Formula & System & Theory & Remark & Result \\
\hline
Al(CH₃)₂Br dissociation into Al(CH₃)Br and CH₃ on the Al-terminated (110) surface of γ-TiAl & - & harmonic transition-state theory on rev-vdW-DF2 & this method missed its lab check on barriers; the saddle has no imaginary mode on a rigid slab & decadic logarithm of the forward rate coefficient in s⁻¹ at 200 °C 12.4; decadic logarithm of the forward rate coefficient in s⁻¹ at 300 °C 12.4; decadic logarithm of the forward rate coefficient in s⁻¹ at 400 °C 12.4; log10 of the reverse rate coefficient in s⁻¹ per surface site at 300 °C, for unit coverages of the reacting species 11.2; log10 of the reactive uptake coefficient per gas-surface collision at T = 300 °C 0.0 \\
the reaction Al(N(CH3)2)3F* → Al(N(CH3)2)2F* + N(CH3)2* on Al/Rh-terminated RhAl(110) & - & harmonic transition-state theory on RPBE//rev-vdW-DF2 & DFT didn't follow the whole path & decadic logarithm of the forward rate coefficient in s⁻¹ at 200 °C 8.3; decadic logarithm of the forward rate coefficient in s⁻¹ at 300 °C 9.0; decadic logarithm of the forward rate coefficient in s⁻¹ at 400 °C 9.5; log10 of the reverse rate coefficient in s⁻¹ per surface site at 300 °C, for unit coverages of the reacting species 0.8 \\
reaction Mo((CH3)3CN)2(N(CH3)2)2* → Mo((CH3)3CN)2(N(CH3)2)* + N(CH3)2* on Mo(110) precovered with 24.0 B per nm² & cell cross-section 1.75 nm^2 & harmonic transition-state theory on RPBE//rev-vdW-DF2 & the search may have missed a lower arrangement of the layer; may be too fast, as any rise to the separated fragments isn't counted & decadic logarithm of the forward rate coefficient in s⁻¹ at 200 °C 11.7; decadic logarithm of the forward rate coefficient in s⁻¹ at 300 °C 12.0; decadic logarithm of the forward rate coefficient in s⁻¹ at 400 °C 12.1; log10 of the reactive uptake coefficient per gas-surface collision at T = 300 °C -4.0 \\
reaction of adsorbed NH₃ with adsorbed I to form adsorbed NH₂ and HI on the Si-terminated (210) surface of TiSi (lattice constants b < c < a) & - & harmonic transition-state theory on RPBE//rev-vdW-DF2 & a lower minimum lies just before the saddle & log10 of the forward reaction rate per site in s⁻¹ at unit coverages and 200 °C -2.8; log10 of the forward reaction rate per site in s⁻¹ at unit coverages and 300 °C -0.1; log10 of the forward reaction rate per site in s⁻¹ at unit coverages and 400 °C 1.9 \\